Simulation summary

Compound & Space group & Case & Functional & Result \\
\hline
ZrW$_4$Se$_{10}$ & P$\bar{3}$m1 & - & LDA & DOS within ~0.4 eV of E$_F$ 0.454 states/eV per atom \\
Zr$_2$MnIr$_2$CuAl$_2$ & Fmm2 & - & r²SCAN & DOS within ~0.4 eV of E$_F$ 0.419 states/eV per atom; energy difference ΔE with respect to the P$\bar{4}$m2 arrangement having 100% dissimilar-atom pairs 52.79 meV/atom \\
TaW$_3$S$_5$Se$_3$ & Cm & +1% isotropic strain within the (100) plane & GFN1-xTB (tight binding) & DOS within ~0.4 eV of E$_F$ 0.415 states/eV per atom \\
Al$_8$SiCN$_4$S$_2$ & Amm2 & ε_[100] = -4.5%, uniaxial & MS0 & DOS within ~0.4 eV of E$_F$ 0.098 states/eV per atom \\